Compound  System  Functional  Result
wurtzite Al0.67Sc0.33N with P on 4.17% of the anion sites  stress-free, one quasi-random Al32Sc16P2N46 cell, uniform polarization reversal through the layered hexagonal structure  r²SCAN+rVV10  transition-state cell volume normalized per cation site 22.59 Å3; axial ratio c/a at the transition state 1.265; theoretical band gap (at the transition state) 1.89 eV
tetragonal rutile SnO2  gallium substitutional on tin paired with hydrogen at an interstitial site, defect charge 0, Cs point symmetry  r2SCAN  length of the defect's H-O bond 0.983 Å; H···O distance from the defect H atom to the nearest acceptor it points toward 2.142 Å; total spin magnetic moment 0 Bohr magnetons